Calculated properties

The reaction Ga(C2H5)3(g) → Ga(C2H5)2* + C2H5* (dissociative adsorption; Ga(C2H5)2 goes to the As atom and C2H5 to the Ga atom) at the two atoms of one dimer (bare Ga and bare As) on clean GaAs(001)-c(4×4)α (the dimer is the middle one of its block, 1.28 nm² cell) was studied in r2SCAN+rVV10, where its formed Ga-As bond length in the final state (FS) equals 2.48 angstrom and its formed C-Ga bond length in the final state (FS) equals 1.97 angstrom.